Formula	Symmetry	Case	Theory	Volume [Å³ per atom]
Sc2N	#166	-	SCAN+rVV10	15.9
YRhC2	#38	+2% uniaxial strain along [010]	r2SCAN	13.4